rutile TiO2 with 1 Ba for Ti and 1 O vacancy in 8 formula units (lowest arrangement found, stress-free, space group Cm) was studied in PBEsol (remark: not checked against measurements; the rutile cell is partly reconstructed), where its calculated band gap equals 2.51 eV.
Nitrogen on the oxygen site complexed with copper in an interstitial position (N(O)–Cu(i)) in α-quartz SiO2 in P3221 (charge -1, spin 1/2, about C1 symmetry, nucleus: Cu with 1 N at 1.90 Å, 1 Si at 2.31 Å and 1 O at 2.36 Å, part of the defect and with the most spin) was studied in r2SCAN on HSE06 geometries (remark: this charge is never the stable one), where its net spin on the atom (in its Voronoi cell) equals 0.307 electrons.
The reaction HCOOH → O2CH* + H* (by O-H scission) on bare Cu(111) (0.88 nm² cell, gas at 10 Pa) was studied in transition-state theory on r2SCAN+rVV10 (remark: this method missed its lab check on sticking probabilities), where its Arrhenius activation energy of the reaction from the adsorbed state (250 °C) equals 0.42 eV, its log10 of the prefactor of the reaction from the adsorbed state in s⁻¹ (250 °C) equals 12.9, its log10 of the rate constant of the reaction from the adsorbed state in s⁻¹ (250 °C) equals 8.8, its log10 of the reverse rate constant in s⁻¹ (250 °C) equals 3.2 and its log10 of the reaction probability per collision (250 °C) equals -2.2.
Within rev-vdW-DF2, one adsorbed Ru atom on the bare (10-10) surface of AlN (not reacted with the substrate) (remark: the same calculation in r2SCAN+rVV10 missed its lab check) is found to have a binding energy against the free atom (positive if bound) of 3.57 eV.
Within DLPNO-CCSD(T)/CBS//B3LYP-D4 plus ωB97M-V/SMD solvation, Si–N bond cleavage by aqueous HF2⁻ in the silicon nitride cluster model Si(NH2)F2-NHSiH3 (extra explicit waters: 3, etchant: 1 M, mechanism: associative) (remark: this method missed its lab check; no saddle was found, so a constrained structure stands in for it) is found to have a Gibbs energy of the third transition state relative to the separated reactants (Si-N breaks, 25 °C) of 15.5 kJ/mol.
Within LAK on r2SCAN geometries, an In atom (bonded to 6 O; 3.57 Å from the defect) at an O vacancy holding two H (charge 0; as two H on metals; the missing O was bonded to 2 In and 2 Zn; nearest metals Zn at 1.9 Å, In at 2.2 Å, Zn at 2.5 Å, In at 2.5 Å and Zn at 3.0 Å) in amorphous In-Ga-Zn-O (In:Ga:Zn = 3:1:1) (remark: such values missed their lab check, which had only other elements; a learned potential made the glass) is found to have a quadrupole coupling C_Q of ¹¹⁵In of -250 MHz.
Within r2SCAN+rVV10, the polar Pca2₁ phase of HfO2 with 6.25 cat.% Y and compensating vacancies on 1.56% of O sites ((111) film, biaxial strain ε = -2%, one quasi-random cation arrangement in a Hf30Y2O63 cell) is found to have a mean Bader charge of Y of 2.23 e, a mean Bader charge of Hf of 2.72 e and a mean Bader charge of O of -1.37 e.
In-doped layered hexagonal Al0.67Sc0.33N (8.33% of cation sites, layers held flat) (zero stress, one Al28Sc16In4N48 special quasirandom structure (SQS)) was studied in r2SCAN (remark: the same calculation in HSE06 missed its lab check), where its calculated band gap (counting any defect levels) equals 2.12 eV.